First-principles data

Crystal	Space group	System	Functional	Remark	m_e* [m_e]
ordered AlP0.25As0.75	Pmm2	-	HLE17	-	0.37
Pb3WO6	C2/m	-	HSEsol	-	0.56
Al3B2As5	Imm2	-	HSEsol	doubtful	0.32
ordered PbS0.25Se0.5Te0.25	P4mm	-	r²SCAN	-	0.67
AlPGeS	P3m1	-	rVV10	-	0.47
CdNaCsO2	C2/m	-	GGA-PBEsol	-	0.28
ordered Mg0.5Cd0.25Zn0.25Te	Amm2	-	r²SCAN	-	0.17
Sr2CdPbS4	P2/m	-	GLLB-SC	-	0.32
ScSb3Se4Te2	Pm	-	HSE06+D3(BJ)	-	0.52
GaAl2B2As5	Imm2	-	r²SCAN	-	0.35
Ba2SiGeSe6	C2	-	GGA-PBEsol	-	0.35
LaKSe2	R-3m	fixed RbLaSe2 cell	DFT-LDA	-	0.64
Cd2Zn3BeS4Se2	P1	-	HSE	-	0.19
Pt2HfO6	P-31m	-	AM05+U	doubtful	0.81
Pb4Br4I3Cl	Cm	-	DFT-LDA	-	0.41
ZrSrSi2O7	C2	-	MS2	-	2.52
RbO	Immm	-	DFT-LDA	-	0.63
GaAl4As3Sb2	R3m	-	rVV10	-	0.08
ordered AlAs0.5Sb0.5	R3m	-	SG4	-	0.10
RbAg2PS4	I-42m	-	HSE	-	0.26
AlSc2N3	P2/m	-	r²SCAN	-	0.28
BiMg2AsP2	P1	-	r²SCAN	-	0.18
ordered Mo0.5W0.5Se3	P4/n	-	GGA-PBEsol	doubtful: it relaxed to a cell whose proportions differ from the given one's by over 8%	0.31
Mo2HfO8	P-3m1	-	vdW-DF	doubtful: it relaxed to a cell whose proportions differ from the given one's by over 8%	0.95
HfLiRbF6	P312	-	HSE	-	0.62
PbHf2GeO8	Cmm2	-	TASK	-	0.46
NbGaO4	I-4	-	GGA-PBEsol	doubtful	0.88
AuRbO2	C2/m	-	GGA-PBEsol	-	0.86
SrHfF6	R-3m	-	mTASK	-	4.19
ordered Mg0.75Zn0.25Se	R-3m	-	WC	-	0.26
Zn6Te5Se	Cm	-	GGA-PBEsol	-	0.09
LiAg2NbSe3S	Cm	-	optB88-vdW	-	1.19